DFT results

crystal & case & functional & remark & migration barrier in all three dimensions [eV] \\
\hline
InP & N migration by the interstitial mechanism, zinc-blende, charge 0, unpaired electrons: 1 & RPA+ on HSE06's orbitals & In r2SCAN, at the highest saddle, a mostly filled level lies 0.20 eV above the host's conduction edge, so with that method's gap the defect may not hold this charge there; The program warned of gap_may_close and lost_moment & 1.44 \\